Computed values

Formula; Symmetry; experiment; Theory; Result
PdThTe2; P3m1, #156; -; r2SCAN+rVV10 shifted to the HSE06 gap; "long-wavelength limit of the optical refractive index n∞ 3.06; high-frequency dielectric constant 9.35; n(589 nm) 3.78; Δn(λ → ∞) 0.291; Δn at 589 nm 0.252; direct optical absorption onset E_onset at 1 μm⁻¹ 1.88 eV"
Bi2MnGeS6; R3, #146; -; r²SCAN; "unsigned quadrupole coupling constant (QCC) of Ge 3.03 MHz; highest NQR transition frequency for Ge 0.495 MHz"
Ga7BN8; Cm, #8; -; r2SCAN+SOC; "spin-orbit-induced spin splitting in the valence band 0.00 meV; conduction band spin-splitting energy 0.00 meV"
Sr2Ca3Ga4; P21/c, #14; -; r²SCAN; "unscreened plasma frequency 1.77 eV; Fermi velocity vF (rms) 2.30 ×10⁵ m/s; ρλ 38.9 ×10⁻¹⁶ Ω m²; ωp,min 1.38 eV; plasma frequency along the direction where it is highest 2.02 eV; resistivity scaling figure of merit ρλ for the best axis 31.3 ×10⁻¹⁶ Ω m²"
BiCuOS; P4/nmm, #129; -; r²SCAN; K0 95 GPa
La3Pt8Bi; R3m, #160; -; r²SCAN; DOS(EF) (with SOC) 0.47 per eV per atom
LaPt3Al2; P6/mmm, #191; -; r²SCAN; "shear modulus G 81.3 GPa; Young's modulus 208 GPa; Poisson ratio 0.28; ρ_calc 11.9 g/cm^3; bulk modulus 158 GPa; universal elastic anisotropy (AU) 0.06"
tetragonal NiCr2O4; -; NiCr2O4 (spinel, Fd-3m): Curie-Weiss temperature -570 K; r²SCAN; Weiss temperature θW -365 K